First-principles data

MnCo4AgSe8 (F-43m)
functional: PBEsol+DMFT
largest lasting moment of a d shell in the paramagnet: 4.044 μB
largest instantaneous moment of a d shell: 4.142 μB

RhCo7 (P-6m2), -2.4% biaxial strain in the (11-20) plane
functional: PBEsol+DMFT
largest lasting moment of a d shell in the paramagnet: 0.905 μB
largest instantaneous moment of a d shell: 1.657 μB
mass enhancement of the quasiparticles: 2.275

CuFe2Zr3 (P4/mmm)
functional: PBEsol+DMFT
largest lasting moment of a d shell in the paramagnet: 0.349 μB
largest instantaneous moment of a d shell: 1.718 μB
mass enhancement of the quasiparticles: 1.283

FeCoNi3 (R3m), at 4 GPa
functional: PBEsol+DMFT
largest lasting moment of a d shell in the paramagnet: 1.876 μB
largest instantaneous moment of a d shell: 2.413 μB